Computed values

VNi₂Si₃ (#115), Ti at the vanadium position, on 1 of 4 sublattice sites; hybrid DFT (HSE06); substitution energy -1.11 eV
Ge₈SiC (#44), Al at the Si position, on 1 of 5 sublattice sites; DFT-PBEsol; substitution energy 0.33 eV